DFT results

formula, space group, case, method, result
SnGeSe2, P21/m, -, HSE06 hybrid DFT, theoretical smallest direct gap 1.356 eV
FeAl6, Cmcm, "Ni substituting for Al (site 3 of 3), 1 in 24", r2SCAN meta-GGA, lattice constant a 7.427 Å; lattice constant b 6.360 Å; lattice constant c 8.590 Å; mean distance from the doped site to its 11 nearest neighbours 2.708 Å; change in volume per atom -1.201 %
Na₂Li₂NpO₅, Cm, "(010) facet, 9.0 Å film", DFT (PBEsol), electron affinity 2.4 eV
TaPd₉Sb₂, P4/mmm, -, MS-B86bl, density of states within about 0.4 eV of the Fermi level 0.517 states/eV per atom